First-principles data

| formula | space group | system | theory | remark | result |
|---|---|---|---|---|---|
| WAsBr | P63mc | sheet, 1 layer | optB88-vdW | doubtful | electron affinity 5.1 eV |
| W2S3Se | #6 | nanosheet, 2 layers thick | PBE+D3(BJ) | - | energy of cleavage 0.6 J m⁻² |